a-InGaZnO4 (cooling rate 270 K/ps), O atom (bonded to 2 In and 2 Zn; 3.07 Å from the defect) at interstitial H (charge -1; as a hydroxyl; nearest metals Zn at 2.2 Å, Zn at 2.3 Å, In at 2.5 Å, In at 2.6 Å and In at 2.7 Å); DFT (r2SCAN) (remark: not checked against measurements; a learned potential made the glass; metals trap two of the electrons, and in HSE06 such forms are almost never as stable as charge +1; includes a lasting rearrangement of the glass; without the cell's charged background, about 0.2 eV higher per unit of positive charge; with the core hole its sign may differ); O 1s binding energy shift in the initial-state approximation, relative to the O mean in the pristine film: 0.29 eV; O 1s binding energy shift in the initial-state approximation, relative to the same atom without the defect: 0.27 eV